First-principles data

Mg2TiSiO6 in Cm / MACE-MPA-0+D3(BJ) (machine-learned potential) (remark: without LO-TO splitting) / maximum zone-center phonon frequency (no LO-TO splitting): 893 cm^-1
ZrNb₃CN₃ in No. 6 / PBEsol / unit-cell edge length a: 5.257 Å / unit cell dimension b: 3.030 Å / lattice parameter c: 5.460 Å / calculated density: 8.095 g/cc / average nearest-neighbor distance: 2.195 Å / β (conventional cell): 90.39 °
Pt₃Hf₂Se₁₀ in No. 164 / LDA (remark: doubtful: it includes the strain energy of another functional's geometry) / formation energy per atom: -0.8 eV/atom
GeC3O8 in C2, +4.5% biaxial strain in the (001) plane, other dimensions held / r2SCAN / average nearest-neighbor distance: 1.400 Å / shortest bond length from C to its first coordination sphere: 1.362 Å / longest C bond length in the first coordination shell: 1.532 Å
delafossite CuAlO2 in R-3m, -2.4% biaxial strain in the (0001) plane / PET-OMAD-S (machine-learned potential) / strain energy: 13.18 meV atom⁻¹ / average in-plane stress (tensile positive): -9.318 GPa
CrOCl in No. 13 / PBEsol / net spin moment: 0.0 μB/atom
SnCs₂BrClI₄ in No. 107, -1.5% (001) biaxial strain / HSE03 / calculated smallest direct gap: 0.967 eV
Zn₄SeTe₃ in No. 156 / SevenNet-l3i5 (machine-learned potential) / formation energy per atom: -0.5 eV/atom
Ba2H3NO6 in P-62m, +2% uniaxial strain along [0001], other dimensions held / PBEsol (remark: without LO-TO splitting) / maximum zone-center phonon frequency (no LO-TO splitting): 3665 cm^-1
NbCrS₄ in No. 65, -0.75% (001) biaxial strain / PET-OMat-S (machine-learned potential) / volume: 19 Å³/atom
Sn₃NiRbO₈ in No. 8 / PBE+U / maximum spin magnetic moment on a single atom: 1.470 μ_B
VAsBr in No. 156, +2% uniaxial deformation along [11̄00], cell otherwise fixed / PBE+D3(BJ) / net spin moment: 0.3 μB/atom